compound, symmetry, system, method, result
InSb, -, "(110) film, about 9 Å thick, with As for the outermost Sb", LDA, ⟨d_NN⟩ 2.677 Å; thickness between the outermost atoms 6.958 Å; distance from a substituent to the closest unsubstituted atom of the slab 2.626 Å
Fe3Co2Al, P4/mmm, -, PBEsol, formation energy per atom -0.1 eV atom⁻¹
NbSiC2, R3m, -, SevenNet-l3i5 (machine-learned potential), formation energy per atom 0.1 eV atom⁻¹
Pb6SSe5, C2/m, -, PBE, calculated minimum direct band gap 0.446 eV
WC, -, "(11-20)-oriented film, about 9 Å thick", optB88-vdW, work function φ 4.9 eV
Zr2NbCN2, Imm2, -, LDA, density of states within about 0.2 eV of the Fermi energy 0.335 states/eV per atom
(101)-oriented IrCoSi4 surface, P4/mmm, 6.4 Å film, PBE, surface formation energy 1.1 J m⁻²
Fe2CoNiB2, Fmm2, "(110) surface, 7.0 Å film", PET-OMat-S (machine-learned potential), surface formation energy 2.4 J m⁻²
Ni2Ge3, P-3m1, -, SevenNet-l3i5 (machine-learned potential), C11 121.9 GPa; C12 107.2 GPa; C13 101.6 GPa; C33 133.2 GPa; C44 8.33 GPa
VSn2, Fddd, "(010) surface, 9.5 Å film", PBE, work function φ 4.0 eV
In3Ga2As3Sb2, R3m, -, PBE, Voigt–Reuss–Hill shear modulus 24.61 GPa; Hill Young's modulus E_H 62.61 GPa; C11 81.06 GPa; C12 29.68 GPa; C13 24.19 GPa; C33 93.72 GPa
CsAuSe, Cmcm, "neutral cesium self-interstitial (Cs_i), 24-atom cell", WC, calculated max. energy gap near E_F 1.418 eV; calculated HOMO-LUMO gap 0.000 eV